Simulation summary

Q: What does DFT-PBEsol give for SiGe in #164 (+0.8% isotropic strain within the (11-20) plane)?
A: The computed band gap is 0.00 eV.
In experiments on Si0.5Ge0.5 (alloy, amorphous), the optical gap is 1.45 eV (film, hydrogenated a-Si,Ge:H, about 50 at.% Ge, glow discharge, Tauc plot).

Q: What does MACE-MPA-0 (machine-learned potential) give for Cd2ZnS3 in #119 (under uniaxial strain of +1% in the [100] direction)?
A: The E(ε) − E(0) is 0.424 meV atom⁻¹ and the σ (uniaxial, tension positive) is 0.559 GPa.

Q: What does LAK give for TiGeO4 in #216?
A: The computed E_g^dir is 4.853 eV.

Q: What does DFT-PBEsol give for Ru2CoNi in #156?
A: The DOS near E_F (about ±0.2 eV) is 1.175 states/eV per atom, the mean Fermi speed is 3.124 10⁵ m/s, the degree of spin polarisation around E_F is -22.06 % and the maximum local spin moment is 1.580 Bohr magnetons.